Calculated properties

We ran HSE06 hybrid DFT on Mg on Hf's site next to Sr on Hf's site in monoclinic HfO2 (P21/c) (remark: the host may rearrange around Mg_Hf–Sr_Hf(-2)) and found that its net spin moment (charge -2) is 0 μB.